Relaxed structures from a DFT study of the aqueous cleavage of the Si-O bond of Si(OH)2-O in the ring Si(OH)2O(SiH2O) (a cluster model of strained SiO2) by HF2⁻ with NH4⁺; 3 further explicit waters, its parts already together

They can include metastable forms and fragments. Learned potentials proposed many of the starting structures.

The reactants' complex (2 F, 15 H, 1 N, 7 O and 2 Si atoms, singlet), relaxed in B3LYP-D4 in a continuum of water:
27
pbc="F F F"
O 0.868 -1.46 1.124
Si 1.823 -0.317 0.524
O 1.342 1.195 0.746
O 2.309 -0.662 -1.069
Si 3.912 -0.866 -0.586
O 3.422 -0.534 0.991
F -0.804 2.129 -0.131
F -2.738 -1.242 -0.684
N -2.111 1.545 2.112
O -1.693 -1.202 1.665
O 0.482 -0.538 -3.094
O -1.605 0.478 -1.837
H -0.098 -1.33 1.36
H 0.468 1.571 0.388
H 4.405 -2.242 -0.768
H 4.821 0.149 -1.143
H -0.803 0.103 -2.316
H -1.646 1.89 1.229
H -1.64 1.937 2.934
H -3.098 1.82 2.129
H -2.031 0.503 2.118
H -2.149 -1.284 0.775
H -2.043 -1.915 2.22
H 0.8 0.051 -3.796
H 1.22 -0.59 -2.442
H -1.272 1.161 -1.157
H -2.139 -0.352 -1.29

The products' complex (2 F, 15 H, 1 N, 7 O and 2 Si atoms, singlet), relaxed in B3LYP-D4 in a continuum of water:
27
pbc="F F F"
O -0.615 1.588 -2.032
Si -1.205 1.842 -0.55
O -0.052 2.273 0.5
O -2.102 0.622 0.019
Si -2.273 -0.893 0.636
O -0.867 -1.729 0.596
F 1.033 -0.987 2.029
F -2.221 3.077 -0.745
N 2.309 0.476 0.203
O 0.021 1.24 2.909
O 1.259 -0.285 -2.336
O 0.204 -2.678 -1.73
H 0.081 0.888 -2.18
H -0.092 1.935 1.448
H -3.233 -1.625 -0.213
H -2.763 -0.744 2.024
H 0.88 -1.199 -2.216
H 1.878 1.404 0.31
H 1.884 -0.163 0.929
H 2.082 0.13 -0.753
H 3.324 0.541 0.325
H 0.393 0.346 2.668
H -0.841 1.063 3.315
H 1.753 -0.299 -3.17
H -0.088 -1.452 1.2
H -0.523 -2.971 -2.301
H -0.226 -2.399 -0.885

An intermediate (2 F, 15 H, 1 N, 7 O and 2 Si atoms, singlet), relaxed in B3LYP-D4 in a continuum of water:
27
pbc="F F F"
O -0.164 -1.017 -2.148
Si 0.557 0.497 -2.109
O -0.282 1.729 -1.334
O 2.167 0.73 -2.642
Si 2.898 0.333 -1.198
O 1.413 0.065 -0.538
F -0.056 0.927 -3.635
F -0.074 -2.735 2.025
N -1.769 -1.601 0.126
O -1.849 1.173 0.835
O 1.154 -0.726 1.949
O -0.367 1.15 3.115
H -0.702 -1.171 -2.94
H -1.285 1.435 0.064
H 3.65 1.458 -0.598
H 3.759 -0.866 -1.292
H 0.64 -0.018 2.431
H -1.192 -1.511 -0.737
H -1.24 -2.136 0.844
H -2.65 -2.077 -0.089
H -1.959 -0.639 0.478
H -0.838 2.251 -1.933
H -2.658 1.701 0.762
H 0.51 -1.804 2.006
H 1.204 -0.424 0.991
H -0.95 1.278 2.325
H 0.083 1.999 3.244

The reactants' complex (2 F, 15 H, 1 N, 7 O and 2 Si atoms, singlet), relaxed in B3LYP-D4 in a continuum of water:
27
pbc="F F F"
O 1.385 0.801 0.479
Si 1.7 -0.032 -0.865
O 1.131 0.632 -2.21
O 3.31 -0.473 -1.018
Si 2.946 -2.11 -0.831
O 1.325 -1.672 -0.668
F -2.359 1.372 1.354
F -2.658 -0.006 -0.445
N -0.439 -0.408 2.397
O -1.393 1.291 -2.423
O -0.252 2.828 0.509
O -1.226 -2.232 0.363
H 0.803 1.627 0.466
H 0.164 0.906 -2.295
H 3.517 -2.698 0.392
H 3.216 -2.909 -2.038
H -2.532 0.685 0.457
H -0.296 -0.665 3.378
H 0.426 -0.025 1.981
H -1.181 0.31 2.304
H -0.73 -1.233 1.824
H -1.753 0.996 -3.273
H -1.899 0.792 -1.738
H -1.07 2.4 0.856
H -0.019 3.508 1.159
H -1.763 -1.515 -0.036
H -0.354 -2.168 -0.079
